{"formula": "Ag4TeSe5(110) surface", "sg": "I4/m, #87", "case": "film thickness 18.5 Å", "xc": "HSE06", "N(E) within ~0.2 eV of E_F [states/eV per atom]": 0.428}
{"formula": "CuRh4", "sg": "R-3m, #166", "xc": "HSE06", "N(E) within ~0.2 eV of E_F [states/eV per atom]": 0.775}
{"formula": "Zr2NaAsTe2", "sg": "R-3m, #166", "xc": "PBEsol", "N(E) within ~0.2 eV of E_F [states/eV per atom]": 0.297, "Hill shear modulus [GPa]": 30.88, "modulus of elasticity (Hill average) [GPa]": 78.38, "elastic tensor component C11 [GPa]": 104.0, "elastic tensor component C12 [GPa]": 36.96, "elastic tensor component C13 [GPa]": 36.97}
{"formula": "YbZnSn", "sg": "P63mc", "xc": "r2SCAN+SOC", "remark": "doubtful", "N(E) within ~0.2 eV of E_F [states/eV per atom]": 4.015}
{"formula": "LaCaO4", "sg": "Cm, #8", "xc": "HLE17", "N(E) within ~0.2 eV of E_F [states/eV per atom]": 1.192}
{"formula": "CuAgSr", "case": "(11-20) surface slab, roughly 11 Å in thickness, outermost Ag sites occupied by Pd", "xc": "r2SCAN", "remark": "doubtful", "N(E) within ~0.2 eV of E_F [states/eV per atom]": 0.329}
{"formula": "AuMoTi2(110) surface", "sg": "P4/mmm, #123", "case": "film thickness 9.1 Å", "xc": "mBEEF", "N(E) within ~0.2 eV of E_F [states/eV per atom]": 0.742}
{"formula": "Nb5Cr", "sg": "Cmmm", "xc": "PBEsol", "N(E) within ~0.2 eV of E_F [states/eV per atom]": 1.269}
{"formula": "alpha-ruthenium triiodide", "sg": "R-3, #148", "case": "isolated sheet, number of layers: 2", "xc": "TM", "N(E) within ~0.2 eV of E_F [states/eV per atom]": 1.082}
{"formula": "MoV(001) surface", "sg": "P4/nmm, #129", "case": "film thickness 12.2 Å", "xc": "r2SCAN", "remark": "doubtful: the cells may differ in a second way, such as a distortion that only some of them made, so their differences needn't come from the stated change", "N(E) within ~0.2 eV of E_F [states/eV per atom]": 1.240}
{"formula": "RhMnCaP2", "sg": "I-4m2, #119", "xc": "HSE06", "N(E) within ~0.2 eV of E_F [states/eV per atom]": 0.273}
{"formula": "Al2Ca3Si2(010) surface", "sg": "Immm, #71", "case": "film thickness 11.1 Å", "xc": "rVV10", "N(E) within ~0.2 eV of E_F [states/eV per atom]": 0.424}
{"formula": "HfPt2Cu", "sg": "I4/mmm", "case": "(100) surface, 5.9 Å film", "xc": "r2SCAN+SOC", "N(E) within ~0.2 eV of E_F [states/eV per atom]": 0.796}
{"formula": "RhNb(101) surface", "sg": "P4/mmm, #123", "case": "film thickness 4.6 Å", "xc": "PBEsol", "remark": "doubtful: the cells may differ in a second way, such as a distortion that only some of them made, so their differences needn't come from the stated change", "N(E) within ~0.2 eV of E_F [states/eV per atom]": 1.259}
{"formula": "VMn2Co", "sg": "Fm-3m", "case": "(110) surface, 8.0 Å film", "xc": "LDA", "remark": "doubtful", "N(E) within ~0.2 eV of E_F [states/eV per atom]": 0.959, "spin polarization P close to the Fermi level [%]": -22.05, "largest atomic spin magnetic moment [μB]": 2.706}
{"formula": "CaRhSb2", "sg": "P4/nmm", "xc": "LDA", "remark": "doubtful", "N(E) within ~0.2 eV of E_F [states/eV per atom]": 0.723}